{"compound": "MgCoB4", "space_group": "Pbam", "method": "DFT-r2SCAN", "plasma frequency [eV]": 2.13, "rms Fermi velocity [×10⁵ m/s]": 3.62, "resistivity times mean free path [×10⁻¹⁶ Ω m²]": 41.7, "lowest plasma frequency [eV]": 1.61, "highest plasma frequency [eV]": 2.45, "resistivity times mean free path along best axis [×10⁻¹⁶ Ω m²]": 34.0}
{"compound": "C18H15F3O2S2", "space_group": "P-1", "method": "r2SCAN+rVV10", "electrons per atom (filled shells, S 3p)": 3.9, "band centre from the valence band top (filled shells, S 3p) [eV]": -2.73, "electrons per atom (filled shells, F 2p)": 5.1, "band centre from the valence band top (filled shells, F 2p) [eV]": -6.37}